{"compound": "B1 LiBr", "system": "at a pressure of 10 GPa", "method": "PBEsol", "theoretical band gap [eV]": 5.5, "experiment": "LiBr (NaCl structure, Fm-3m) at ambient pressure: band gap 7.6 eV"}
{"compound": "trigonal IrRu2", "space_group": "P-3m1, no. 164", "method": "PW91", "average volume per atom [Å3/atom]": 14}
{"compound": "trigonal AlInN2", "space_group": "P3m1, no. 156", "method": "PBE", "theoretical minimum direct band gap [eV]": 0.879, "experiment": "Al0.5In0.5N (alloy, wurtzite, P63mc): optical gap 2.56 eV (film, sputtered on sapphire, degenerate n-type 10^20-10^21 cm-3, Burstein-Moss shifted)"}
{"compound": "tetragonal CaK2F4", "space_group": "I4/mmm, no. 139", "method": "SevenNet-l3i5 (machine-learned potential)", "C44 [GPa]": 17.83, "ν (Hill average)": 0.263, "polycrystalline longitudinal elastic wave velocity v_l [km s⁻¹]": 5.167, "isotropic aggregate V_S [km s⁻¹]": 2.929, "elastic Debye temperature θ_D [K]": 361.4}